At the r2SCAN+rVV10 level, the W/o-Hf<sub>0.5</sub>Zr<sub>0.5</sub>O<sub>2</sub>/W stack in short circuit ((001)-oriented Pca2_1 film, (110)-oriented metal) (8 cation planes thick, ordered alloy, bcc W strained to fit the film, abrupt single-domain model, polarization counted from cubic fluorite, with 1/2 O removed and 1/2 N added for each outermost cation at its top interface, polarized away from the top interface, at the interface that the polarization points toward) (remark: not checked against measurements) shows a N<sub>contacts</sub>/A for Hf(film)–W(electrode) of 15.1 per nm², a minimum Hf(film)–W(electrode) interatomic distance d<sub>min</sub> of 2.84 angstrom and a mean contact distance between the film's hafnium and the electrode's tungsten atoms of 3.30 angstrom.